Formula & Space group & Case & Theory & Remark & Result \\
\hline
VPtGa intermetallic & I4mm, no. 107 & (100) surface plane, film 9.7 angstroms in thickness & v2-sregTM & - & electronic density of states near the Fermi level (within about 0.2 eV) 0.542 states/eV per atom \\
iridium silicide Ir$_2$Si & Pnma, no. 62 & (100) surface plane, film 13.1 angstroms in thickness & HSE06 & doubtful: it includes the strain energy of another functional's geometry & surface energy 2.74 J/m2 \\
Au$_2$Cu$_3$InSn$_6$ intermetallic & R$\bar{3}$, no. 148 & (11$\bar{2}$0) surface plane, film 3.7 angstroms in thickness & r2SCAN & - & mean nearest-neighbor separation 2.636 Å; separation of the film's two opposite outermost atomic planes 2.392 Å; minimum interatomic distance 2.605 Å \\
Ca6CuPd2Au3 & Cmmm & - & SevenNet-0 (machine-learned potential) & - & formation enthalpy -0.66 eV atom⁻¹ \\
SrAu2In & R-3m & Pb substituting for In, 1 in 8 & r2SCAN & - & electronic density of states near the Fermi level (within about 0.4 eV) 0.445 states/eV per atom \\
FeCo$_5$Pd intermetallic & R3m, no. 160 & (11$\bar{2}$0) surface plane, film 3.8 angstroms in thickness & r2SCAN & - & vacuum work function 4.33 eV \\
layered perovskite Sr2RuO4 & I4/mmm & (001) surface, 12.7 Å film & vdW-DF-cx & - & vacuum work function 2.21 eV \\
La2HfZrPt2 & Ibam & - & PBEsol & - & lowest q = 0 optical phonon frequency ν$_{opt}$ (minus sign if imaginary) 51.51 cm^-1 \\
Zr$_4$Al intermetallic & I4/m, no. 87 & (110) surface plane, film 14.9 angstroms in thickness & r2SCAN & - & mean nearest-neighbor separation 3.016 Å; separation of the film's two opposite outermost atomic planes 13.63 Å; minimum interatomic distance 2.951 Å \\
CsCl-type VRu & - & Sc on the vanadium site, on 1 of 16 sublattice sites & r2SCAN & - & energy of substitution -0.87 eV \\
barium magnesium phosphide BaMg$_2$P$_2$ & I4/mmm, no. 139 & neutral Mg-on-P antisite, 45-atom simulation cell, with respect to the elemental phases & PBEsol & - & E$_f$ 3.63 eV \\
SrSbS$_2$I & P2$_1$/m, no. 11 & (010) surface plane, film 15.7 angstroms in thickness & TASK & - & ionization potential 5.38 eV \\
niobium platinum boride NbPtB & Cmcm, no. 63 & neutral Nb vacancy, 30-atom supercell & HSEsol & - & electronic density of states near the Fermi level (within about 0.4 eV) 0.345 states/eV per atom \\
hafnium zirconium nitride HfZrN$_2$ & Pmmn, no. 59 & Nb on the Hf site, on 1 of 8 sublattice sites & r2SCAN & - & energy of substitution 1.30 eV \\
hafnium gold gallium nitride Hf$_4$AuGaN$_2$ & P$\bar{6}$m2, no. 187 & Al on the Ga site, on 1 of 4 sublattice sites & r2SCAN+rVV10 & - & electronic density of states near the Fermi level (within about 0.4 eV) 0.335 states/eV per atom \\
scandium indium oxide Sc$_6$In$_2$O & Fm$\bar{3}$m, no. 225 & - & SevenNet-l3i5 (machine-learned potential) & - & lowest q = 0 optical phonon frequency ν$_{opt}$ (minus sign if imaginary) 57.83 cm^-1 \\